Computed values

Crystal & System & Method & Remark & Result \\
\hline
a-InGaZnO (In:Ga:Zn = 1:4:1) & In atom (neighbours O at 2.08, 2.13, 2.15, 2.25 and 2.27 Å; nearest metal Ga at 2.85 Å; 2.31 Å from the defect) at an O vacancy (charge +1; the missing O was bonded to 1 In, 2 Ga and 1 Zn; nearest metals Ga at 1.8 Å, In at 2.3 Å, Zn at 2.7 Å, Ga at 2.8 Å and Zn at 3.2 Å) & HSE06 on r2SCAN geometries & a learned potential made the glass; this form is never the stable one in HSE06 & s-channel spin population in the atom's projector augmented-wave sphere 0.038 electrons; p-orbital spin population in the atom's PAW sphere 0.028 electrons; d-orbital spin population in the atom's PAW sphere 0.010 electrons \\
OH-terminated amorphous SiO$_2$ (4.1 OH nm⁻²) & tricarbonyl(1,3-cyclohexadiene)ruthenium adsorbed on a full inhibitor layer of acetic acid (bound by AcOH + OH* → C2H3O2* + H2O; 3.4 per nm²), lateral cell area: 1.45 nm² & rev-vdW-DF2//r2SCAN+rVV10 & not checked against measurements; one patch of a glass that a learned potential made; the slab has a lower form & adsorption energy of the intact molecule, negative when bound -0.63 eV \\
a 4-atom Cu cluster on monolayer 1T-SnS2 & lowest form found, unreacted with the surface & r2SCAN+rVV10 & this method missed its lab check; a much lower form may have been missed; rests on an intact structure that is metastable against reacting with the surface; the flat form isn't level & detachment energy of one atom to an isolated adatom 0.16 eV \\
anatase (titanium dioxide) & Fe$_{\mathrm{Ti}}$, charge -2, spin 2, about D2d symmetry, nucleus: O with 2 Ti at 1.83 to 1.91 Å and 1 Fe at 2.04 Å, 2.04 Å from the atom with the most spin, mean of 4 alike & r2SCAN on HSE06 geometries & - & electric quadrupole interaction constant eQV_zz/h of O-17 -0.99 MHz; ∫(ρ↑ − ρ↓) dV over the atom's Voronoi cell 0.064 electrons \\
Y_Mo in free-standing monolayer 2H-MoS$_2$ & - & r2SCAN+rVV10 & such values missed their lab check & (+/0) charge transition level above the VBM -0.16 eV; (+/0) charge transition level below the CBM 1.93 eV; (+1/0) charge transition level relative to the vacuum level -6.32 eV; (0/-) charge transition level above the VBM 0.74 eV; (0/-) charge transition level below the CBM 1.02 eV; (0/-1) charge transition level relative to the vacuum level -5.42 eV \\
intermediate formed en route from SiH$_3$N(CH$_3$)$_2$ and SiHCl$_3$ to SiH$_3$SiCl$_3$ and HN(CH$_3$)$_2$ in the gas phase & spin singlet, having only the reactant's Si-N and the product's H-N among the reacting bonds & ωB97X-D3(BJ) & - & H–N distance (bond formed in the reaction) 1.03 angstrom; Mayer bond order for the hydrogen–nitrogen bond established in the course of the reaction 0.86 \\
Ga–O bond cleavage in Ga(OH)$_2$(H$_2$O)-OGa(OH)$_2$(H$_2$O) (a cluster model of Ga$_2$O$_3$) by HBr in aqueous solution & 3 extra explicit H2O, [preassociated etchant] = 1 M, via initial coordination of the entering group to the metal & ωB97M-V/SMD//B3LYP-D4 & this method missed its lab check; includes the metal's uptake of water; the metal may hold too few waters; forms with a further bridge, which can be much lower, were left out & relative electronic energy of the pre-reactive complex (separated reactants set to zero) -95.5 kJ mol⁻¹; electronic energy of TS1 (Ga–Br bond formation) relative to the isolated reactants -101.2 kJ mol⁻¹; relative electronic energy of the intermediate with the bond uncleaved and a new ligand other than water at the metal center (separated reactants = 0) -117.4 kJ mol⁻¹; electronic energy of TS2 (Ga-O bond cleavage) relative to the separated reactants -86.8 kJ mol⁻¹; relative electronic energy of the product complex (separated reactants set to zero) -106.9 kJ mol⁻¹ \\
a free-standing (101) film of 4 cation layers cut from polar orthorhombic (Pca21) ZrO2 & polar axis c, bare & r2SCAN+rVV10 & this method missed its lab check & cation interlayer relaxation Δd_1,2 vs. bulk (counted from the P+ surface) -26.8 %; cation interlayer relaxation Δd_2,3 vs. bulk (counted from the P+ surface) 17.0 %; cation interlayer relaxation Δd_3,4 vs. bulk (counted from the P+ surface) -16.1 % \\